First-principles data

[ωB97M-V/SMD//B3LYP-D4 with no outer waters] the aqueous equilibrium [Ta(HPO4)(OH)3(H2O)2] + H3PO4 ⇌ [Ta(H2PO4)2(OH)3(H2O)] + H2O, ligand, in any protonation state: phosphate (remark: not checked against measurements, and ωB97M-V/SMD's mean absolute error on binding constants is 8.1 log units): log10 of the equilibrium constant at 25 °C = 8.5, standard Gibbs energy of reaction at 25 °C = -48.7 kJ/mol
[r²SCAN-D4/SMD//B3LYP-D4 with 12 explicit outer waters] ligand-exchange equilibrium [SbF(OH)3]⁻ + HF ⇌ [SbF2(OH)2]⁻ + H2O in water (remark: not checked against measurements, and ωB97M-V/SMD's mean absolute error on binding constants is 1.8 log units): log10 of the equilibrium constant at 25 °C = 5.0
[LC-ωPBE-D3(BJ)/SMD//B3LYP-D4 with no outer waters] ligand-exchange equilibrium [CrO3(OH)]⁻ + H2O2 ⇌ [CrO2(O2)(OH)]⁻ + H2O in water, ligand, in any protonation state: peroxide (remark: not checked against measurements, and ωB97M-V/SMD's mean absolute error on binding constants is 8.1 log units): log10 of the equilibrium constant at 25 °C = 2.0
[LC-ωPBE-D3(BJ)/SMD//B3LYP-D4 with no outer waters] aqueous-phase association [VO(OH)3] + C2H2O4 ⇌ [VO(C2O4)(OH)(H2O)2], ligand, in any protonation state: oxalate (remark: not checked against measurements, and ωB97M-V/SMD's mean absolute error on binding constants is 8.1 log units): log10 of the equilibrium constant at 25 °C = -0.7
[LC-ωPBE-D3(BJ)/SMD//B3LYP-D4 with no outer waters] aqueous equilibrium [TaO(OH)4(H2O)]⁻ + C3H4O4 ⇌ [TaO(C3H2O4)(OH)2(H2O)]⁻ + 2 H2O, ligand, in any protonation state: malonate (remark: not checked against measurements, and ωB97M-V/SMD's mean absolute error on binding constants is 8.1 log units): log10 of the equilibrium constant at 25 °C = 13.2
[ωB97M-V/SMD//B3LYP-D4 with 12 explicit outer waters plus a DLPNO-CCSD(T) correction found without them] the aqueous equilibrium [Ti(OH)4(H2O)2] + C2H2O4 ⇌ [Ti(C2O4)(OH)2(H2O)2] + 2 H2O, ligand, in any protonation state: oxalate (remark: not checked against measurements, and ωB97M-V/SMD's mean absolute error on binding constants is 1.8 log units): log10 of the equilibrium constant at 25 °C = 14.3
[ωB97M-V/SMD//B3LYP-D4 with 12 explicit outer waters plus a DLPNO-CCSD(T) correction found without them] ligand-exchange equilibrium [TeO(OH)5]⁻ + HF ⇌ [TeOF(OH)4]⁻ + H2O in water (remark: not checked against measurements, and ωB97M-V/SMD's mean absolute error on binding constants is 1.8 log units): log10 of the equilibrium constant at 25 °C = 1.3
[r²SCAN-D4/SMD//B3LYP-D4 with no outer waters] aqueous-phase association [MoO(OH)3(H2O)] + NH3 ⇌ [MoO(NH3)(OH)3(H2O)] (remark: not checked against measurements, and ωB97M-V/SMD's mean absolute error on binding constants is 8.1 log units): log10 of the equilibrium constant at 25 °C = 3.7